Within r2SCAN+rVV10, a Nb atom (in Cl3Nb; bonded to 3 Cl, and to 2 Ru and 2 Al of the surface) of reacted NbCl5 (split into Cl3Nb (on Al and Ru) and 2 × Cl (on Al and Ru)) on clean RuAl(110) slab (adsorbed at an areal density of 1.00/nm²) (remark: other products may be lower) is found to have a d_min(Nb–Cl) of 2.31 angstrom, a longest Nb-Cl bond distance of 2.41 angstrom, a minimum Nb–Ru bond distance to the substrate of 2.33 angstrom, a maximum bond length r_max(Nb–Ru_surf) of 2.78 angstrom, a minimum Nb–Al bond distance to the substrate of 2.97 angstrom and a maximum bond length r_max(Nb–Al_surf) of 3.24 angstrom.